Simulation summary

## Ca2Ti3O8 (C2/m, #12), holes
r2SCAN + spin-orbit coupling results
absolute Seebeck coefficient S(T = 300 K) at doping level N = 1e+18 cm⁻³: 725 μV K⁻¹
absolute Seebeck coefficient S(T = 300 K) at doping level N = 1e+19 cm⁻³: 527 μV K⁻¹
absolute Seebeck coefficient S(T = 300 K) at doping level N = 1e+20 cm⁻³: 331 μV K⁻¹
absolute Seebeck coefficient S(T = 300 K) at doping level N = 1e+21 cm⁻³: 148 μV K⁻¹

## La3InO6 (Cmc21), holes
HSE06 + spin-orbit coupling results
absolute Seebeck coefficient S(T = 300 K) at doping level N = 1e+18 cm⁻³: 668 μV K⁻¹
absolute Seebeck coefficient S(T = 300 K) at doping level N = 1e+19 cm⁻³: 470 μV K⁻¹
absolute Seebeck coefficient S(T = 300 K) at doping level N = 1e+20 cm⁻³: 277 μV K⁻¹
absolute Seebeck coefficient S(T = 300 K) at doping level N = 1e+21 cm⁻³: 113 μV K⁻¹

## Rb2CuVS4 (Fddd), electrons
r2SCAN + spin-orbit coupling results
remark: The undoped crystal's own electrons and holes change the coefficient by 10 μV/K or more up to 10¹⁸ per cm³ at 900 K, and the second set's often at heavier doping and lower temperature too. Those values hang on the gap, and on giving electrons and holes the same relaxation time. r2SCAN usually makes a gap too narrow. HSE06 gives these bands a gap of 2.32 eV
absolute Seebeck coefficient S(T = 300 K) at doping level N = 1e+18 cm⁻³: -687 μV K⁻¹
absolute Seebeck coefficient S(T = 300 K) at doping level N = 1e+19 cm⁻³: -489 μV K⁻¹
absolute Seebeck coefficient S(T = 300 K) at doping level N = 1e+20 cm⁻³: -292 μV K⁻¹
absolute Seebeck coefficient S(T = 300 K) at doping level N = 1e+21 cm⁻³: -106 μV K⁻¹

## Al2CS (P-4m2), holes
HSE06 + spin-orbit coupling results
absolute Seebeck coefficient S(T = 300 K) at doping level N = 1e+18 cm⁻³: 447 μV K⁻¹
absolute Seebeck coefficient S(T = 300 K) at doping level N = 1e+19 cm⁻³: 258 μV K⁻¹
absolute Seebeck coefficient S(T = 300 K) at doping level N = 1e+20 cm⁻³: 122 μV K⁻¹
absolute Seebeck coefficient S(T = 300 K) at doping level N = 1e+21 cm⁻³: 93 μV K⁻¹

## half-Heusler ScPdBi, conduction-band electrons
HSE06 + spin-orbit coupling results
absolute Seebeck coefficient S(T = 300 K) at doping level N = 1e+18 cm⁻³: -385 μV K⁻¹
absolute Seebeck coefficient S(T = 300 K) at doping level N = 1e+19 cm⁻³: -414 μV K⁻¹
absolute Seebeck coefficient S(T = 300 K) at doping level N = 1e+20 cm⁻³: -219 μV K⁻¹
absolute Seebeck coefficient S(T = 300 K) at doping level N = 1e+21 cm⁻³: -60 μV K⁻¹

## AgAsSeO6 (P312, #149), conduction-band electrons
HSE06 + spin-orbit coupling results
absolute Seebeck coefficient S(T = 300 K) at doping level N = 1e+18 cm⁻³: -375 μV K⁻¹
absolute Seebeck coefficient S(T = 300 K) at doping level N = 1e+19 cm⁻³: -188 μV K⁻¹
absolute Seebeck coefficient S(T = 300 K) at doping level N = 1e+20 cm⁻³: -56 μV K⁻¹

## AgIn2PSe2 (I-4m2, #119), conduction-band electrons
HSE06 + spin-orbit coupling results
absolute Seebeck coefficient S(T = 300 K) at doping level N = 1e+18 cm⁻³: -196 μV K⁻¹
absolute Seebeck coefficient S(T = 300 K) at doping level N = 1e+19 cm⁻³: -63 μV K⁻¹

## Sn(AsO4)F (Pnma, #62), conduction-band electrons
HSE06 + spin-orbit coupling results
absolute Seebeck coefficient S(T = 300 K) at doping level N = 1e+18 cm⁻³: -369 μV K⁻¹
absolute Seebeck coefficient S(T = 300 K) at doping level N = 1e+19 cm⁻³: -182 μV K⁻¹
absolute Seebeck coefficient S(T = 300 K) at doping level N = 1e+20 cm⁻³: -53 μV K⁻¹

## ScInO3 (R-3, #148), holes
r2SCAN + spin-orbit coupling results
absolute Seebeck coefficient S(T = 300 K) at doping level N = 1e+18 cm⁻³: 786 μV K⁻¹
absolute Seebeck coefficient S(T = 300 K) at doping level N = 1e+19 cm⁻³: 588 μV K⁻¹
absolute Seebeck coefficient S(T = 300 K) at doping level N = 1e+20 cm⁻³: 391 μV K⁻¹
absolute Seebeck coefficient S(T = 300 K) at doping level N = 1e+21 cm⁻³: 202 μV K⁻¹

## LaSnSbO6 (P312), electrons
HSE06 + spin-orbit coupling results
absolute Seebeck coefficient S(T = 300 K) at doping level N = 1e+18 cm⁻³: -386 μV K⁻¹
absolute Seebeck coefficient S(T = 300 K) at doping level N = 1e+19 cm⁻³: -197 μV K⁻¹
absolute Seebeck coefficient S(T = 300 K) at doping level N = 1e+20 cm⁻³: -61 μV K⁻¹

## CaAu2SnSe4 (I222), holes
r2SCAN + spin-orbit coupling results
absolute Seebeck coefficient S(T = 300 K) at doping level N = 1e+18 cm⁻³: 484 μV K⁻¹
absolute Seebeck coefficient S(T = 300 K) at doping level N = 1e+19 cm⁻³: 288 μV K⁻¹
absolute Seebeck coefficient S(T = 300 K) at doping level N = 1e+20 cm⁻³: 113 μV K⁻¹
absolute Seebeck coefficient S(T = 300 K) at doping level N = 1e+21 cm⁻³: 28 μV K⁻¹

## CaThBr6 (Pmma, #51), conduction-band electrons
HSE06 + spin-orbit coupling results
absolute Seebeck coefficient S(T = 300 K) at doping level N = 1e+18 cm⁻³: -571 μV K⁻¹
absolute Seebeck coefficient S(T = 300 K) at doping level N = 1e+19 cm⁻³: -372 μV K⁻¹
absolute Seebeck coefficient S(T = 300 K) at doping level N = 1e+20 cm⁻³: -175 μV K⁻¹
absolute Seebeck coefficient S(T = 300 K) at doping level N = 1e+21 cm⁻³: -19 μV K⁻¹